Computed values

formula  space group  theory  CIELAB lightness  a* (CIELAB colour)  CIELAB yellow-blue coordinate b*  CIE 1976 a,b chroma
Al2Pd5Y  I4/mmm  DFT (r2SCAN)  74  0.00  -4  4
Rh2Co3  C2/m  DFT (r2SCAN)  85  -1  2  2